{"formula": "MgZn4S5", "sg": "P3m1", "case": "(10-10) surface", "xc": "r2SCAN meta-GGA", "surface energy [J/m2]": 0.5}
{"formula": "Er5Ge3C", "sg": "P63/mcm", "case": "(10-10) surface", "xc": "r2SCAN meta-GGA", "surface energy [J/m2]": 1.4}
{"formula": "Ag6(TeO6)(O2)", "sg": "R-3, rhombohedral", "case": "(3-1-21) facet", "xc": "r2SCAN meta-GGA", "surface energy [J/m2]": 0.6}
{"formula": "Mg2SiO4 (dimagnesium silicate)", "sg": "Cmc2_1, orthorhombic", "case": "(130) facet", "xc": "r2SCAN meta-GGA", "surface energy [J/m2]": 0.9}